Simulation summary

Calculations on Sc$_{2}$ZnPb (space group P4/mmm) with SevenNet-l3i5 (machine-learned potential) yield a ΔE$_{f}$ of -0.38 eV atom⁻¹.